crystal, space group, case, method, result
Ba2Y(BO3)2Cl, #11, -, r2SCAN, density 4.47 g/cc; energy relative to competing phases -12 meV/atom; cohesive energy of the solid 6.44 eV per atom
La2Sc2O5, #74, F_{i} center, r2SCAN, volume occupied by a single inserted F atom 3.9 Å3; difference in total cell magnetic moment (with minus without one interstitial F atom) 0.00 μB
RaSr3Zr4O12, #107, -, HSE06, computed bandgap energy 4.81 eV
RbKCl2, R-3m, -, "TDDFT on the F centre (PBE0, in an embedded cluster)", mean F-center absorption energy (TDDFT) 2.35 eV; TD-DFT energy of the lowest component of the F-centre absorption band 2.35 eV; F-center band splitting (TDDFT) 0.00 eV
scheelite-type silver(I) perrhenate, -, -, HSE06, computed bandgap energy 4.22 eV
InAsTe2, #166, -, r2SCAN+rVV10, elongation of the Wulff shape 1; particle flatness (Wulff model) 1; average surface energy γ_avg of the Wulff particle 0.35 J/m2; formation energy of a 5-nanometer particle -0.025 eV per atom; ECS sphericity 0.96
Zr7Pt3, #186, (10-10) facet, r2SCAN, non-dissociative H2S adsorption energy with the r2SCAN functional -1.08 eV
Ra4Co3O10, #14, -, r2SCAN, net magnetic moment μ 0.00 μB/atom